Simulation summary

Q: What does r²SCAN give for the Al_Mo–Al_Mo defect pair in Mo (space group No. 229) (108-site supercell, 2.76 Å apart, on lattice sites 2.73 Å apart, sharing no host neighbours)?
A: The V$_{rel}$(pair) − ΣV_rel(isolated defects) is 0.3 Å3, the largest shift in position of any host atom is 0.04 Å, the net Bader charge of aluminum is 0.99 e, the closest Al-Mo contact is 2.75 Å and the displacement of Al from the ideal lattice site is 0.01 Å.

Q: What does r²SCAN give for the W-O pair (W on Al's site and interstitial O) in Al (space group Fm-3m) (108-site supercell, 4.31 Å apart, sharing 1 host neighbour, O beside 4 Al)?
A: The V$_{rel}$(pair) − ΣV_rel(isolated defects) is 0.3 Å3, the largest shift in position of any host atom is 0.17 Å, the net Bader charge of tungsten is -4.00 e, the closest W-Al contact is 2.69 Å, the displacement of W from the ideal lattice site is 0.01 Å and the net Bader charge of oxygen is -1.86 e.

Task: estimate the r²SCAN result for the Si_Cu–Si_Cu defect pair in Cu (space group No. 225) (supercell of 108 sites, pair distance 4.40 Å, ideal sites 4.37 Å apart, 2 shared host neighbours).
Answer: V$_{rel}$(pair) − ΣV_rel(isolated defects) -0.2 Å3, largest shift in position of any host atom 0.03 Å, net Bader charge of silicon 0.10 e, closest Si-Cu contact 2.50 Å and displacement of Si from the ideal lattice site 0.02 Å

Q: What does r²SCAN give for a pair of substitutional titanium (replacing aluminum) and interstitial fluorine atoms in Al$_{2}$Cu (space group No. 140) (θ phase structure, 96-site supercell, 3.93 Å apart, sharing 1 host neighbour, F beside 2 Al)?
A: The V$_{rel}$(pair) − ΣV_rel(isolated defects) is -0.2 Å3, the largest shift in position of any host atom is 0.45 Å, the closest Ti-Cu contact is 2.67 Å, the displacement of Ti from the ideal lattice site is 0.17 Å and the closest F-Al contact is 1.77 Å.

Task: estimate the r²SCAN result for the O-O pair (O off-centre on a vacant Ni site) in NiAl (space group Pm-3m) (CsCl type structure, 108-site supercell, 2.52 Å apart, on lattice sites 4.05 Å apart, sharing 2 host neighbours, each O beside 4 Al and 1 Ni).
Answer: V$_{rel}$(pair) − ΣV_rel(isolated defects) 0.8 Å3, largest shift in position of any host atom 0.33 Å, net Bader charge of oxygen -1.68 e, closest O-Al contact 1.90 Å and displacement of O from the ideal lattice site 1.23 Å